PBEsol ΔSCF on r2SCAN+rVV10 geometries run on amorphous SiO₂ surface at a coverage of 4.1 OH per nm², C atom (bonded to 3 H and N; one of 4 alike) of intact adsorbed Hf(NEtMe)4, adsorbate coverage of 0.69 per nm² (remark: not checked against measurements; one small patch, and a learned potential made the glass; the surface is metastable, as it has a lower form; at best metastable, as a reacted form is lower) finished: core-level C 1s binding-energy shift (relative to C bonded to 3 H and N in gaseous Hf(NEtMe)4, a mean over 4 such atoms) = 0.05 eV